Simulation summary

* MnNi₂Zn (100) (I4/mmm, no. 139), t_film = 5.6 Å: HSE06 theoretical band gap 0.00 eV
* Sc₃PdNi₂ (110) (P4/mmm, no. 123), t_film = 9.0 Å: LDA theoretical band gap 0.00 eV
* BaSrF2, (11-20) film, about 9 Å thick (on the ordered crystal's own axes): rev-vdW-DF2 theoretical band gap 0.00 eV
* Pd₂AuCu₂, thin (001)-oriented layer, thickness ≈ 9 Å, indexed as {110} in the underlying tetragonal cell, Ni substituted for the outermost Pd: r2SCAN theoretical band gap 0.00 eV
* La3PtTe2 (I4/mmm), (100) surface, 4.5 Å film: rev-vdW-DF2 theoretical band gap 0.00 eV
* Ag₂GaBO₄ (I4̄, no. 82): PBEsol theoretical band gap 0.37 eV
* ordered Mg₀.₈Zn₀.₂Ag, thin (110)-oriented layer, thickness of about 9 Å, with substitution of the outermost Mg by Cd: HSE12s theoretical band gap 0.00 eV
* Cd₂ZnTe₃ (100) (C2, no. 5), t_film = 6.7 Å: HISS+SOC theoretical band gap 2.51 eV
* ordered Ta₀.₈Nb₀.₂Mo (110) (P4/mmm, no. 123), t_film = 4.5 Å: HSE06 theoretical band gap 0.00 eV
* ordered Zr₀.₆Ti₀.₄N (010) (Immm, no. 71), t_film = 6.7 Å: HSE06 theoretical band gap 0.00 eV
* Pt₄Ag (C2/m, no. 12): HISS theoretical band gap 0.00 eV
* Mo2SSeTe2 (C2/m): HSE06+D3 theoretical band gap 0.82 eV